Computed values

We ran r²SCAN on HgZnC<sub>4</sub>N<sub>4</sub>S<sub>4</sub> (space group #82) and found that its static dielectric constant is 5.4.